First-principles data

interstitial H at the coincidence interface of tetragonal MoSi2(110) with TiN(001) (one solute atom per 1.06 nm², matched at 6:12 surface cells, rotated by 1.7°, TiN strained by 2.7% and -3.8%) was studied in r2SCAN (remark: not checked against measurements; an idealized interface, with no sites tried inside the TiN), where its free surface segregation energy, bulk MoSi2 interstitial site → TiN fracture surface (negative when surface-bound) equals -1.06 eV. Within r2SCAN, interstitial N at the coincidence interface of tetragonal MoSi2(110) with bcc Ta(110) (one solute atom per 1.06 nm², matched at 3:7 surface cells, rotated by 24.7°, Ta strained by 1.4% and -3.1%) (remark: not checked against measurements; an idealized interface, with no sites tried inside the Ta; the conductor would break within itself first) is found to have an interstitial-solute segregation energy to the MoSi2 fracture surface from bulk MoSi2 (negative for favorable segregation) of -4.64 eV. Within r2SCAN, interstitial N at the coincidence interface of tetragonal MoSi2(110) with Ti(0001) (one solute atom per 0.71 nm², matched at 4:9 surface cells, rotated by 0.1°, Ti strained by 2.8% and 2.5%) (remark: not checked against measurements; an idealized interface, with no sites tried inside the Ti; the conductor would break within itself first) is found to have an interstitial-solute segregation energy to the MoSi2 fracture surface from bulk MoSi2 (negative for favorable segregation) of -4.68 eV. interstitial C at the coincidence interface of tetragonal MoSi2(110) with β-Si3N4(0001) (one solute atom per 0.53 nm², matched at 3:1 surface cells, rotated by 29.9°, Si3N4 strained by 3.1% and 2.8%) was studied in r2SCAN (remark: not checked against measurements; an idealized interface, with no sites tried inside the Si3N4; the fracture surfaces are metastable), where its interstitial-solute segregation energy to the MoSi2 fracture surface from bulk MoSi2 (negative for favorable segregation) equals -4.03 eV.